Computed values

Formula  Space group  Theory  Cell volume per atom [Å³/atom]
Re2SiN3  P-3m1  DFT-r2SCAN  10.6